Calculated properties

According to r2SCAN+rVV10, monoclinic SnGeTe2 [Pm, no. 6] has a κL along a at room temperature (BTE, r2SCAN) of 2.19 W m-1 K-1, a phonon thermal conductivity along b at room temperature from r²SCAN Boltzmann transport calculations of 2.93 W m-1 K-1, a lattice thermal conductivity κL in the c direction at room temperature from the phonon BTE with the r2SCAN functional of 2.19 W m-1 K-1, a thermal-conductivity-weighted median phonon mean free path at room temperature from r2SCAN BTE calculations of 8.8 nm, a Tr(κL)/3 of the isotopically pure material at room temperature (BTE, r2SCAN functional) of 2.47 W m-1 K-1 and a τ_4ph⁻¹/τ_tot⁻¹ for heat-carrying modes (r2SCAN-BTE, T = 300 K) of 13.1 %.
According to r²SCAN, orthorhombic CdIn2GeN4 [Pnma, no. 62] has a κL along a at room temperature (BTE, r2SCAN) of 19.79 W m-1 K-1, a phonon thermal conductivity along b at room temperature from r²SCAN Boltzmann transport calculations of 25.62 W m-1 K-1, a lattice thermal conductivity κL in the c direction at room temperature from the phonon BTE with the r2SCAN functional of 22.26 W m-1 K-1, a thermal-conductivity-weighted median phonon mean free path at room temperature from r2SCAN BTE calculations of 282.2 nm, a Tr(κL)/3 of the isotopically pure material at room temperature (BTE, r2SCAN functional) of 23.37 W m-1 K-1 and a τ_4ph⁻¹/τ_tot⁻¹ for heat-carrying modes (r2SCAN-BTE, T = 300 K) of 4.7 %.
At the r²SCAN level, cubic MgS [F-43m, no. 216] shows a κL along a at room temperature (BTE, r2SCAN) of 43.36 W m-1 K-1, a phonon thermal conductivity along b at room temperature from r²SCAN Boltzmann transport calculations of 43.36 W m-1 K-1, a lattice thermal conductivity κL in the c direction at room temperature from the phonon BTE with the r2SCAN functional of 43.36 W m-1 K-1, a thermal-conductivity-weighted median phonon mean free path at room temperature from r2SCAN BTE calculations of 66.2 nm, a Tr(κL)/3 of the isotopically pure material at room temperature (BTE, r2SCAN functional) of 46.05 W m-1 K-1 and a τ_4ph⁻¹/τ_tot⁻¹ for heat-carrying modes (r2SCAN-BTE, T = 300 K) of 11.7 %.
At the r²SCAN level, NiPtS2 [P42/m] shows a κL along a at room temperature (BTE, r2SCAN) of 21.55 W m-1 K-1, a phonon thermal conductivity along b at room temperature from r²SCAN Boltzmann transport calculations of 21.55 W m-1 K-1, a lattice thermal conductivity κL in the c direction at room temperature from the phonon BTE with the r2SCAN functional of 27.18 W m-1 K-1, a thermal-conductivity-weighted median phonon mean free path at room temperature from r2SCAN BTE calculations of 195.0 nm, a Tr(κL)/3 of the isotopically pure material at room temperature (BTE, r2SCAN functional) of 24.10 W m-1 K-1 and a τ_4ph⁻¹/τ_tot⁻¹ for heat-carrying modes (r2SCAN-BTE, T = 300 K) of 9.0 %.
According to r²SCAN, Be2Si2AsP3 [C2] has a κL along a at room temperature (BTE, r2SCAN) of 83.99 W m-1 K-1, a phonon thermal conductivity along b at room temperature from r²SCAN Boltzmann transport calculations of 80.44 W m-1 K-1, a lattice thermal conductivity κL in the c direction at room temperature from the phonon BTE with the r2SCAN functional of 85.04 W m-1 K-1, a thermal-conductivity-weighted median phonon mean free path at room temperature from r2SCAN BTE calculations of 561.2 nm, a Tr(κL)/3 of the isotopically pure material at room temperature (BTE, r2SCAN functional) of 83.28 W m-1 K-1 and a τ_4ph⁻¹/τ_tot⁻¹ for heat-carrying modes (r2SCAN-BTE, T = 300 K) of 4.9 %.
According to r²SCAN, inverse spinel Mg2SnO4 [Imma] has a κL along a at room temperature (BTE, r2SCAN) of 21.59 W m-1 K-1, a phonon thermal conductivity along b at room temperature from r²SCAN Boltzmann transport calculations of 29.15 W m-1 K-1, a lattice thermal conductivity κL in the c direction at room temperature from the phonon BTE with the r2SCAN functional of 20.75 W m-1 K-1, a thermal-conductivity-weighted median phonon mean free path at room temperature from r2SCAN BTE calculations of 136.5 nm, a Tr(κL)/3 of the isotopically pure material at room temperature (BTE, r2SCAN functional) of 24.77 W m-1 K-1 and a τ_4ph⁻¹/τ_tot⁻¹ for heat-carrying modes (r2SCAN-BTE, T = 300 K) of 2.7 %.
According to r²SCAN, AgZn2GaO4 [I-42m] has a κL along a at room temperature (BTE, r2SCAN) of 3.85 W m-1 K-1, a phonon thermal conductivity along b at room temperature from r²SCAN Boltzmann transport calculations of 3.85 W m-1 K-1, a lattice thermal conductivity κL in the c direction at room temperature from the phonon BTE with the r2SCAN functional of 3.78 W m-1 K-1, a thermal-conductivity-weighted median phonon mean free path at room temperature from r2SCAN BTE calculations of 9.2 nm, a Tr(κL)/3 of the isotopically pure material at room temperature (BTE, r2SCAN functional) of 3.90 W m-1 K-1 and a τ_4ph⁻¹/τ_tot⁻¹ for heat-carrying modes (r2SCAN-BTE, T = 300 K) of 22.6 %.
At the r2SCAN+rVV10 level, monoclinic V2O5 [C2/m, no. 12] shows a κL along a at room temperature (BTE, r2SCAN) of 6.65 W m-1 K-1, a phonon thermal conductivity along b at room temperature from r²SCAN Boltzmann transport calculations of 11.76 W m-1 K-1, a lattice thermal conductivity κL in the c direction at room temperature from the phonon BTE with the r2SCAN functional of 3.97 W m-1 K-1, a thermal-conductivity-weighted median phonon mean free path at room temperature from r2SCAN BTE calculations of 23.7 nm, a Tr(κL)/3 of the isotopically pure material at room temperature (BTE, r2SCAN functional) of 7.47 W m-1 K-1 and a τ_4ph⁻¹/τ_tot⁻¹ for heat-carrying modes (r2SCAN-BTE, T = 300 K) of 12.0 %. When V2O5 (Pmmn) is measured, the thermal conductivity is 4.4 W/(m K) (298 K).
According to r2SCAN+rVV10, orthorhombic YIn11N12 [Pmc21, no. 26] has a κL along a at room temperature (BTE, r2SCAN) of 37.19 W m-1 K-1, a phonon thermal conductivity along b at room temperature from r²SCAN Boltzmann transport calculations of 52.29 W m-1 K-1, a lattice thermal conductivity κL in the c direction at room temperature from the phonon BTE with the r2SCAN functional of 61.84 W m-1 K-1, a thermal-conductivity-weighted median phonon mean free path at room temperature from r2SCAN BTE calculations of 129.8 nm, a Tr(κL)/3 of the isotopically pure material at room temperature (BTE, r2SCAN functional) of 51.64 W m-1 K-1 and a τ_4ph⁻¹/τ_tot⁻¹ for heat-carrying modes (r2SCAN-BTE, T = 300 K) of 7.0 %.
According to r²SCAN, tetragonal Ag2MgGeTe4 [I-4, no. 82] has a κL along a at room temperature (BTE, r2SCAN) of 1.04 W m-1 K-1, a phonon thermal conductivity along b at room temperature from r²SCAN Boltzmann transport calculations of 1.04 W m-1 K-1, a lattice thermal conductivity κL in the c direction at room temperature from the phonon BTE with the r2SCAN functional of 1.03 W m-1 K-1, a thermal-conductivity-weighted median phonon mean free path at room temperature from r2SCAN BTE calculations of 51.5 nm, a Tr(κL)/3 of the isotopically pure material at room temperature (BTE, r2SCAN functional) of 1.04 W m-1 K-1 and a τ_4ph⁻¹/τ_tot⁻¹ for heat-carrying modes (r2SCAN-BTE, T = 300 K) of 24.6 %.
According to r²SCAN, monoclinic Cs4CdGa12Sb6P4 [Cm, no. 8] has a κL along a at room temperature (BTE, r2SCAN) of 3.30 W m-1 K-1, a phonon thermal conductivity along b at room temperature from r²SCAN Boltzmann transport calculations of 3.54 W m-1 K-1, a lattice thermal conductivity κL in the c direction at room temperature from the phonon BTE with the r2SCAN functional of 3.38 W m-1 K-1, a thermal-conductivity-weighted median phonon mean free path at room temperature from r2SCAN BTE calculations of 93.3 nm, a Tr(κL)/3 of the isotopically pure material at room temperature (BTE, r2SCAN functional) of 3.48 W m-1 K-1 and a τ_4ph⁻¹/τ_tot⁻¹ for heat-carrying modes (r2SCAN-BTE, T = 300 K) of 4.7 %.
According to r²SCAN, monoclinic CuBe18BSe20 [P2, no. 3] has a κL along a at room temperature (BTE, r2SCAN) of 30.88 W m-1 K-1, a phonon thermal conductivity along b at room temperature from r²SCAN Boltzmann transport calculations of 16.14 W m-1 K-1, a lattice thermal conductivity κL in the c direction at room temperature from the phonon BTE with the r2SCAN functional of 33.28 W m-1 K-1, a thermal-conductivity-weighted median phonon mean free path at room temperature from r2SCAN BTE calculations of 152.2 nm, a Tr(κL)/3 of the isotopically pure material at room temperature (BTE, r2SCAN functional) of 33.54 W m-1 K-1 and a τ_4ph⁻¹/τ_tot⁻¹ for heat-carrying modes (r2SCAN-BTE, T = 300 K) of 5.7 %.
According to r2SCAN+rVV10, chalcopyrite Ga2SbAs has a κL along a at room temperature (BTE, r2SCAN) of 22.67 W m-1 K-1, a phonon thermal conductivity along b at room temperature from r²SCAN Boltzmann transport calculations of 22.67 W m-1 K-1, a lattice thermal conductivity κL in the c direction at room temperature from the phonon BTE with the r2SCAN functional of 19.90 W m-1 K-1, a thermal-conductivity-weighted median phonon mean free path at room temperature from r2SCAN BTE calculations of 184.2 nm, a Tr(κL)/3 of the isotopically pure material at room temperature (BTE, r2SCAN functional) of 22.12 W m-1 K-1 and a τ_4ph⁻¹/τ_tot⁻¹ for heat-carrying modes (r2SCAN-BTE, T = 300 K) of 10.0 %.
According to r²SCAN, orthorhombic Ca2ZnAs2 [Cmc21, no. 36] has a κL along a at room temperature (BTE, r2SCAN) of 3.43 W m-1 K-1, a phonon thermal conductivity along b at room temperature from r²SCAN Boltzmann transport calculations of 1.60 W m-1 K-1, a lattice thermal conductivity κL in the c direction at room temperature from the phonon BTE with the r2SCAN functional of 2.35 W m-1 K-1, a thermal-conductivity-weighted median phonon mean free path at room temperature from r2SCAN BTE calculations of 21.0 nm, a Tr(κL)/3 of the isotopically pure material at room temperature (BTE, r2SCAN functional) of 2.48 W m-1 K-1 and a τ_4ph⁻¹/τ_tot⁻¹ for heat-carrying modes (r2SCAN-BTE, T = 300 K) of 6.0 %.
According to r²SCAN, trigonal In2TeO6 [P312, no. 149] has a κL along a at room temperature (BTE, r2SCAN) of 11.22 W m-1 K-1, a phonon thermal conductivity along b at room temperature from r²SCAN Boltzmann transport calculations of 11.22 W m-1 K-1, a lattice thermal conductivity κL in the c direction at room temperature from the phonon BTE with the r2SCAN functional of 10.43 W m-1 K-1, a thermal-conductivity-weighted median phonon mean free path at room temperature from r2SCAN BTE calculations of 73.0 nm, a Tr(κL)/3 of the isotopically pure material at room temperature (BTE, r2SCAN functional) of 11.02 W m-1 K-1 and a τ_4ph⁻¹/τ_tot⁻¹ for heat-carrying modes (r2SCAN-BTE, T = 300 K) of 4.2 %.
According to r²SCAN, tetragonal ZnGa2SnN4 [I-4, no. 82] has a κL along a at room temperature (BTE, r2SCAN) of 62.96 W m-1 K-1, a phonon thermal conductivity along b at room temperature from r²SCAN Boltzmann transport calculations of 62.96 W m-1 K-1, a lattice thermal conductivity κL in the c direction at room temperature from the phonon BTE with the r2SCAN functional of 64.10 W m-1 K-1, a thermal-conductivity-weighted median phonon mean free path at room temperature from r2SCAN BTE calculations of 308.8 nm, a Tr(κL)/3 of the isotopically pure material at room temperature (BTE, r2SCAN functional) of 71.02 W m-1 K-1 and a τ_4ph⁻¹/τ_tot⁻¹ for heat-carrying modes (r2SCAN-BTE, T = 300 K) of 3.6 %.